Computed values

Calculations on WAl in P4/nmm (with the lattice vectors of WSi) with GGA-PBEsol yield an electronic density of states near the Fermi level (within about 0.2 eV) of 0.488 states/eV per atom and a mean Fermi velocity ⟨vF⟩ of 4.509 10⁵ m/s.
With r2SCAN+D3(BJ), we obtain for TaMoS3Te in P3m1 (+2% biaxial strain in the (0001) plane, other dimensions held) (remark: doubtful: two programs disagree under rVV10) an electronic density of states near the Fermi level (within about 0.2 eV) of 0.234 states/eV per atom.
With LDA, we obtain for In2AsAlSb4 in Pm an electronic density of states near the Fermi level (within about 0.2 eV) of 0.091 states/eV per atom.
With LDA, we obtain for TaVMoP3 in Cm an electronic density of states near the Fermi level (within about 0.2 eV) of 0.460 states/eV per atom.
Calculations on PdInSb in P3m1 with GGA-PBEsol yield an electronic density of states near the Fermi level (within about 0.2 eV) of 0.421 states/eV per atom, a mean Fermi velocity ⟨vF⟩ of 9.171 10⁵ m/s, an orientationally averaged unscreened plasma frequency of 7.276 eV, an ab-plane unscreened plasma frequency of 8.016 eV, a free-carrier plasma energy in the c direction of 5.505 eV and a direction-averaged ρλ of 9.616 10⁻¹⁶ Ω m².
With GGA-PBEsol, we obtain for YTi2N3 in I4/mmm (at 3 GPa) an electronic density of states near the Fermi level (within about 0.2 eV) of 0.393 states/eV per atom.
Calculations on Ti2TaNi in P4/mmm with r2SCAN+rVV10 yield an electronic density of states near the Fermi level (within about 0.2 eV) of 0.804 states/eV per atom and a mean Fermi velocity ⟨vF⟩ of 2.707 10⁵ m/s.
With GGA-PBEsol, we obtain for ScPtAl in P-62m an electronic density of states near the Fermi level (within about 0.2 eV) of 0.686 states/eV per atom.
Calculations on Cu2GeS3 (copper germanium sulphide) in Imm2 with r2SCAN+rVV10 yield an electronic density of states near the Fermi level (within about 0.2 eV) of 0.059 states/eV per atom.
With HSE06, we obtain for ZrAuCd2 in P4/mmm (with the lattice vectors of ZrAuIn2) an electronic density of states near the Fermi level (within about 0.2 eV) of 0.753 states/eV per atom and a mean Fermi velocity ⟨vF⟩ of 4.704 10⁵ m/s.
With PBEsol+D3(BJ), we obtain for InGaNBi in Pmn21 an electronic density of states near the Fermi level (within about 0.2 eV) of 0.220 states/eV per atom.
Calculations on Ra2YMoO6 in Fm-3m (+1.5% (001) biaxial strain, out-of-plane dimension fixed) with r²SCAN yield an electronic density of states near the Fermi level (within about 0.2 eV) of 0.415 states/eV per atom, an E_strained − E_unstrained of 7.374 meV atom⁻¹ and an average in-plane normal stress (+ tensile, − compressive) of 4.913 GPa.